First-principles data

We ran r²SCAN+rVV10 on the reaction W(CO)6 → W(CO)5* + CO* (dissociative adsorption) on uncovered Al(111) surface (1.10 nm² cell) and found that its transition-state interatomic distance of the W–C bond broken in the reaction is 2.90 Å and its lower bound on the imaginary vibrational wavenumber of the transition state is 21 cm-1.